Calculated properties

compound	space group	case	theory	result
Ca<sub>5</sub>VO<sub>6</sub>	C2/m	-	Boltzmann equation in the hybrid HSE06	mean width of the phonons, as a share of their frequency, at 300 K by the Boltzmann equation in HSE06 1.46 %
LiGdCl<sub>4</sub>	I4<sub>1</sub>/a	temperature: 300	Boltzmann equation in the hybrid HSE06	mean width of the phonons, as a share of their frequency, at 300 K by the Boltzmann equation in HSE06 4.78 %; share of the lattice thermal conductivity that is tunnelling between modes at 300 K by the Boltzmann equation in HSE06 17.71 %